Simulation summary

* orthorhombic Ag5 Ti3 (Amm2): PBEsol+SOC density of states within about 0.4 eV of the Fermi energy 0.978 states/eV per atom, largest atomic spin magnetic moment 0.982 Bohr magnetons, maximum on-site orbital magnetic moment (absolute value) 0.005 Bohr magnetons